Calculated properties

[r2SCAN+U] BaVO3 [C222_1]: density = 5.96 g/cm³, energy above competing phases = 59 meV/atom
[HSE06] BaBe3O4 [P-62c]: theoretical least direct gap = 5.97 eV